DFT results

Compound & Space group & System & Functional & Remark & Calculated electronic band gap [eV] & measured \\
\hline
rhombohedral InP & R$\bar{3}$m & at 12 GPa & DFT-PBEsol & - & 0.27 & InP (F-43m) at ambient pressure: band gap = 1.35 eV (300 K) \\
trigonal Mg$_{4}$Sn$_{3}$SiAs$_{8}$ & P3m1 & - & MS2 & - & 0.00 & - \\
hexagonal La$_{2}$O$_{3}$ & - & - & PBE+SOC & - & 3.84 & band gap = 6.0 eV \\
trigonal ScCu$_{2}$GaO$_{4}$ & P$\bar{3}$m1 & - & GW (G₀W₀@PBE) & - & 1.99 & - \\
trigonal Cd$_{2}$Zn$_{2}$S$_{3}$Se & P3m1 & cell parameters taken from Mg$_{2}$Zn$_{2}$S$_{3}$Se & GLLB-SC & - & 2.39 & - \\
rutile NiF$_{2}$ & - & - & DFT-r2SCAN & doubtful & 3.03 & band gap = 9.0 eV \\
tetragonal PbSrHf$_{2}$O$_{6}$ & P4/mmm & - & DFT-PBE & - & 3.28 & - \\
rhombohedral Li$_{2}$PNbS$_{6}$ & R3 & - & DFT-PBEsol & - & 0.87 & - \\